trigonal Al3Pt2 (P-3m1, #164), point defect Zr_Pt, 1 in 18
functional: HSE06
remark: doubtful: it includes the strain energy of another functional's geometry
ΔE_sub: 4.8 eV

TiS (P63/mmc), Sn substituting for Ti, 1 in 18
functional: PET-OMAD-S (machine-learned potential)
ΔE_sub: 4.5 eV